{"compound": "gaseous n-C3F7OCH3", "system": "name: heptafluoropropyl methyl ether", "method": "binary-encounter-Bethe (BEB) theory on G0W0 levels//ωB97X-D3(BJ)", "remark": "this method missed its lab check", "peak total electron-impact ionization cross section [Å²]": 16.6}
{"compound": "gaseous SnCl", "system": "name: tin monochloride", "method": "binary-encounter-Bethe (BEB) theory on G0W0 levels//ωB97X-D3(BJ)", "remark": "this method missed its lab check", "peak total electron-impact ionization cross section [Å²]": 8.60}
{"compound": "gaseous Al(CH2SiMe3)Cl2", "system": "name: dichloro(trimethylsilylmethyl)aluminium", "method": "binary-encounter-Bethe (BEB) theory on G0W0 levels//ωB97X-D3(BJ)", "remark": "this method missed its lab check", "peak total electron-impact ionization cross section [Å²]": 25.3}
{"compound": "gaseous NbCl5(NHMe2)", "system": "name: pentachloro(dimethylamine)niobium", "method": "binary-encounter-Bethe (BEB) theory on Hartree-Fock orbitals with an ωB97M-V threshold", "remark": "not checked against measurements", "peak total electron-impact ionization cross section [Å²]": 26.0, "electron energy at the peak of the ionization cross section [eV]": 74}